{"formula": "polar o-phase (Pca21) HfO2 (001) film with 12 layers of metal ions and vacuum on both sides", "case": "P ∥ c, F⁻(ads) on the P+ face and substitutional F_O on the P− face, 1 of each per 26 Å² cell", "xc": "r2SCAN+rVV10", "remark": "not checked against measurements", "CN_eff (cation layer 1 from the polarization's positive face)": 5.5, "CN_eff (cation layer 2 from the polarization's positive face)": 6.9, "CN_eff (cation layer 3 from the polarization's positive face)": 6.8, "CN_eff (cation layer 4 from the polarization's positive face)": 6.8, "CN_eff (cation layer 5 from the polarization's positive face)": 6.8, "CN_eff (cation layer 6 from the polarization's positive face)": 6.8}